Computed values

[MACE-MPA-0 (machine-learned potential)] Ir2CaBaGe6 (Amm2, #38), at 3 gigapascals: frequency of the lowest Γ-point optical mode (negative values denote imaginary frequencies) = 77.24 1/cm
[r2SCAN meta-GGA] InBN2 (P-4m2, #115), +0.75% (110) biaxial strain: frequency of the lowest Γ-point optical mode (negative values denote imaginary frequencies) = 245.6 1/cm, average lattice thermal conductivity at 300 K = 23.98 W/m·K, phonon thermal conductivity perpendicular to the c-axis at 300 K = 25.86 W/m·K, phonon thermal conductivity along the c-axis at 300 K = 20.22 W/m·K, direction-averaged lattice contribution to the thermal conductivity at 300 K with every element isotopically pure = 24.11 W/m·K
[PET-OMAD-S (machine-learned potential)] Zn5S4Te (P3m1, #156): frequency of the lowest Γ-point optical mode (negative values denote imaginary frequencies) = 18.82 1/cm
[DFT (PBEsol)] SbRh3 (Pm-3m), -1.2% biaxial strain in the (001) plane: frequency of the lowest Γ-point optical mode (negative values denote imaginary frequencies) = 120.5 1/cm
[HSE06 hybrid DFT] ZrIrGe (P-6m2): frequency of the lowest Γ-point optical mode (negative values denote imaginary frequencies) = 121.0 1/cm
[EAM (force field)] Ag3Pd5 (Cmmm, #65): frequency of the lowest Γ-point optical mode (negative values denote imaginary frequencies) = 79.34 1/cm
[DFT (PBEsol)] Ta2Hf2CN2 (Imm2, #44): frequency of the lowest Γ-point optical mode (negative values denote imaginary frequencies) = 120.0 1/cm
[rVV10] InAlO3 (Cmc21): frequency of the lowest Γ-point optical mode (negative values denote imaginary frequencies) = 74.96 1/cm